compound  system  functional  result
Ru(dmpd)2 adsorbed on Ru(10-11)  dmpd: 2,4-dimethylpentadienyl  rev-vdW-DF2  C–H bond length in the adsorbate 1.14 Å
Ta(CH3)2(NH) adsorbed on N-terminated ε-TaN(10-11)  -  rev-vdW-DF2  C–H bond length in the adsorbate 1.15 Å; Ta–N bond length in the adsorbate 2.02 Å